First-principles data

Within r2SCAN meta-GGA, interstitial nitrogen at the (114)/[1-10] symmetric tilt boundary in WSi2 (C11b structure) (most stable interstitial site, solute coverage of 1 atom per 0.82 nm²) (remark: not checked against measurements) is found to have an E_segr vs interstitial solute in bulk WSi2 (<0 = bound) of -2.63 eV.